With PBE0-D3(BJ)//ωB97X-D3(BJ), we obtain for the gas-phase silylation reaction MoOCl<sub>3</sub> + Si<sub>2</sub>H<sub>6</sub> → MoO(SiH<sub>3</sub>)Cl<sub>2</sub> + SiH<sub>3</sub>Cl (remark: not checked against measurements) a ΔH‡(298 K) relative to separated reactants on the doublet surface of 74.3 kJ/mol. Calculations on the gas-phase oxidative addition IrH(CO)3 + NH3 → IrH2(NH2)(CO)3 with ωB97M-V//ωB97X-D3(BJ) (remark: this method missed its lab check on activation energies) yield a ΔH‡(298 K) relative to separated reactants on the singlet surface of 123.3 kJ/mol. Calculations on the gas-phase protolysis Ti(N(CH3)2)4 + N2H4 → Ti(N(CH3)2)3(NH2NH) + HN(CH3)2 with ωB97M-V//ωB97X-D3(BJ) (remark: this method missed its lab check on activation energies) yield a ΔH‡(298 K) relative to separated reactants on the singlet surface of 30.2 kJ/mol. With ωB97M(2)//PBE0-D3(BJ), we obtain for the gas-phase reaction SiH3(NsBu2) → SiH2 + HNsBu2 (remark: not checked against measurements) a single-step barrier height in enthalpy at 298 K of 274.8 kJ/mol.